Computed values

Pt2Rh in I4/mmm
functional: optB88-vdW
electronic density of states near the Fermi level (within about 0.2 eV): 2.023 states/eV per atom
mean magnitude of the group velocity on the Fermi surface: 3.428 10⁵ m/s